{"formula": "AgV2O6", "sg": "P-1", "xc": "r2SCANh", "ΔE_f [eV atom⁻¹]": -1.97}